Simulation summary

crystal; case; functional; remark; C_Q(⁴⁷Ti) [MHz]
rutile (titanium(IV) oxide); Cr at the Ti position (Cr_Ti), charge 0, spin 1, about C2 symmetry, nucleus: Ti with 6 O at 1.92 to 2.05 Å, 3.52 Å from the atom with the most spin, mean of 4 alike; r2SCAN on HSE06 geometries; not checked against measurements; -18.4
aluminium nitride; Si-Ti pair (Si_Al–Ti_Al), charge 0, spin 1, about C1 symmetry, nucleus: Ti with 4 N at 2.06 to 2.18 Å, part of the defect and with the most spin; r2SCAN on HSE06 geometries; not checked against measurements; -11.2